[DFT (r2SCAN)] tetragonal CuGaAlO4 in P4_122 (remark: without LO-TO splitting): top zone-centre optical mode = 770 cm^-1
[DFT (r2SCAN)] rhombohedral K2Sn(NH2)6 in R-3 (remark: without LO-TO splitting): top zone-centre optical mode = 3506 cm^-1
[r2SCAN+U+rVV10] Fr3Fe2Cl9 in P63/mmc (remark: without LO-TO splitting): top zone-centre optical mode = 330 cm^-1
[r2SCAN+U] Rb3CoF6 in C2/m (remark: without LO-TO splitting): top zone-centre optical mode = 517 cm^-1
[DFT (r2SCAN)] orthorhombic Ag2Se in Pnma (remark: without LO-TO splitting): top zone-centre optical mode = 171 cm^-1
[r2SCAN+U] monoclinic Rb2LiVCl6 in C2/m (remark: without LO-TO splitting): top zone-centre optical mode = 359 cm^-1
[r2SCAN+U+rVV10] monoclinic Mn(CO3)(SO4) in P2_1/m (remark: has imaginary modes; without LO-TO splitting): top zone-centre optical mode = 1766 cm^-1
[r2SCAN+rVV10] orthorhombic MnGaSn2S5 in Cmc2_1 (remark: without LO-TO splitting): top zone-centre optical mode = 378 cm^-1
[DFT (r2SCAN)] KBeF3 in P212121 (remark: without LO-TO splitting): top zone-centre optical mode = 959 cm^-1
[r2SCAN+U] AgCuCo2F8 in Cmmm (remark: has imaginary modes; without LO-TO splitting): top zone-centre optical mode = 475 cm^-1
[r2SCAN+U] elpasolite Cs2NaCeCl6 (remark: has imaginary modes; without LO-TO splitting): top zone-centre optical mode = 278 cm^-1
[r2SCAN+rVV10] orthorhombic SnS in Pnma (remark: without LO-TO splitting): top zone-centre optical mode = 292 cm^-1